First-principles data

HSE predicts that the (100) surface of YNbAsO (P4/nmm) (9.8 Å film) (remark: doubtful: it includes the strain energy of another functional's geometry) has a surface energy of 1.6 J/m².

HSE gives a (110) slab of tetragonal intermetallic V₃Ag₂ (I4/mmm, #139) (film 8.5 angstroms in thickness) (remark: doubtful: it includes the strain energy of another functional's geometry) a surface energy of 1.7 J/m².

r²SCAN gives a (100) slab of orthorhombic lanthanum copper sulfide (LaCuS₂) (Pnma, #62) (film 14.3 angstroms in thickness) a surface energy of 0.5 J/m².

GGA-PBEsol predicts that a (010) slab of monoclinic CdSiPAs (Cc, #9) (film 8.1 angstroms in thickness) has a surface energy of 0.7 J/m².

PET-OMAD-S (machine-learned potential) gives a (101) slab of tetragonal NiAlNO (P4/nmm, #129) (film 6.3 angstroms in thickness) a surface energy of 0.8 J/m².

WC gives a (010) slab of monoclinic rubidium antimonide (RbSb) (P2₁/c, #14) (film 14.3 angstroms in thickness) (remark: doubtful: it includes the strain energy of another functional's geometry) a surface energy of 0.4 J/m².

GGA-PBEsol gives a (100) slab of tetragonal K₃OBr (P4/mbm, #127) (film 18.2 angstroms in thickness) a surface energy of 0.3 J/m².

LDA gives the (10-10) surface of Mo2PtC (P-3m1) (7.5 Å film) (remark: doubtful: it includes the strain energy of another functional's geometry) a surface energy of 2.5 J/m².

r²SCAN predicts that the (100) surface of CsSrCl3 (P4/mbm) (3.9 Å film) has a surface energy of 0.3 J/m².

HSE predicts that a (001) slab of monoclinic intermetallic Ni₂Cu (C2/c, #15) (film 4.0 angstroms in thickness) (remark: doubtful: it includes the strain energy of another functional's geometry) has a surface energy of 1.2 J/m².

OFR2 gives a (001) slab of monoclinic intermetallic Rh₂Pt₅ (C2/m, #12) (film 6.1 angstroms in thickness) (remark: doubtful: it includes the strain energy of another functional's geometry) a surface energy of 2.3 J/m².

MS-PBEl predicts that a (110) slab of tetragonal tin telluride (SnTe₃) (P4/mmm, #123) (film 15.7 angstroms in thickness) (remark: doubtful: it includes the strain energy of another functional's geometry) has a surface energy of 0.1 J/m².

GGA-PBEsol gives a (110) slab of tetragonal intermetallic Nb₄Mo (I4/m, #87) (film 10.3 angstroms in thickness) a surface energy of 2.7 J/m².

r²SCAN gives a (010) slab of orthorhombic iron silicide (Fe₅Si) (Cmmm, #65) (film 11.8 angstroms in thickness) (remark: doubtful) a surface energy of 2.8 J/m².

LDA gives a (010) slab of monoclinic vanadium molybdenum arsenide (VMoAs₄) (Cm, #8) (film 9.8 angstroms in thickness) (remark: doubtful: it includes the strain energy of another functional's geometry) a surface energy of 1.8 J/m².

r²SCAN+D3(BJ) predicts that the (10-10) surface of Sc3Pd2Zn3 (P-62m) (11.9 Å film) has a surface energy of 1.9 J/m².